Calculations on intermetallic Ti5Mn4In in #123 with DFT (r2SCAN) yield an energy above hull of 28 meV/atom. Calculations on lanthanum yttrium nitride (La4YN4) in #12 with DFT (r2SCAN) yield an energy above hull of 39 meV/atom, a cohesive energy of 5.77 eV/atom, a states at Fermi level of 0.36 per eV per atom and an unenhanced Sommerfeld coefficient of 7.74 mJ/(mol K²). With DFT (r2SCAN), we obtain for ordered In0.75Ga0.25 in #63 an energy above hull of 62 meV/atom. Calculations on RbMnH2Cl8 in #2 with r2SCAN+U+rVV10 yield an energy above hull of 90 meV/atom and a density of 2.47 g/cm³. Calculations on intermetallic In8Ga in #139 with DFT (r2SCAN) yield an energy above hull of 47 meV/atom. Calculations on intermetallic CaIn12Sn6 in #148 with DFT (r2SCAN) yield an energy above hull of 89 meV/atom. With r2SCAN+U, we obtain for francium manganese fluoride (FrMn2F6) in #74 an energy above hull of 0.0 meV/atom, a density of 4.92 g/cm³ and a formation energy with spin-orbit coupling of -2.958 eV/atom. With DFT (r2SCAN), we obtain for intermetallic ZrMnAl in #38 an energy above hull of 31 meV/atom. Calculations on Ba2Ru3O9 in I23 with DFT (r2SCAN) yield an energy above hull of 0.0 meV/atom, a states at Fermi level of 0.12 per eV per atom, an unenhanced Sommerfeld coefficient of 4.1 mJ/(mol K²) and a density of 5.76 g/cm³. With DFT (r2SCAN), we obtain for Ba5Ge2Sb in I4/mcm an energy above hull of 6 meV/atom, a cohesive energy of 3.43 eV/atom and a formation energy with spin-orbit coupling of -0.867 eV/atom. Calculations on intermetallic PuAl3 in #166 with DFT (r2SCAN) yield an energy above hull of 4 meV/atom. Calculations on intermetallic Sm3Rh in #62 with DFT (r2SCAN) yield an energy above hull of 0.0 meV/atom.